DFT results

crystal, system, functional, remark, segregation energy from substitutional solution in the TiSi2 bulk (negative when the solute is bound) [eV]
substitutional Si on Ti sites at the (113) twin boundary of C54-TiSi2, "substituting for Ti 3.5 Å from the boundary plane, one antisite atom per 0.72 nm², with a the shortest axis and c the longest", r2SCAN, not checked against measurements, -0.68